Simulation summary

Within r2SCAN, LiU6Be2 (P6/mmm) is found to have a bulk modulus B_0 of 163 GPa.
Fr4Sn2S5 (P-1, No. 2) was studied in HSE06, where its calculated bandgap energy equals 3.03 eV.
InGa2Al2As5 (C2, No. 5) was studied in HSE06, where its calculated bandgap energy equals 1.81 eV.
SrRu2Si2 (I4/mmm, No. 139) (treated as non-magnetic) was studied in r2SCAN, where its mean atomic volume equals 18.4 Å³ per atom.